formula	symmetry	theory	ΔEf [eV per atom]	observed
Zr3C2O2	R-3m	r²SCAN	-2.05	-
ThLiSb2	P4/nmm	optB86b-vdW	-0.78	-
beryllium silicon nitride	P-4m2	r²SCAN	-1.39	-
La2Te5	Cmcm	r²SCAN+rVV10	-1.42	-
ammonium chloride	P-43m	rev-vdW-DF2	-0.64	NH4Cl (solid, Pm-3m): formation enthalpy = -0.542 eV/atom (298 K)
AlInAg2K4As4	C2/m	r²SCAN+rVV10	-0.52	-
zinc oxide	P4/nmm	r²SCAN+rVV10	-1.33	ZnO (wurtzite, P63mc): formation enthalpy = -83.17 kcal/mol
AlTiGe	Cmmm	r²SCAN	-0.34	-